First-principles data

Q: What does r²SCAN give for a Co2 Ga4 Ir1 Ni1(11-20) slab in R-3m (d_slab = 8.2 Å)?
A: The mean nearest-neighbour (NN) spacing is 2.474 Å, the extent of the slab's atomic coordinates along the surface normal is 6.464 Å and the smallest interatomic separation is 2.430 Å.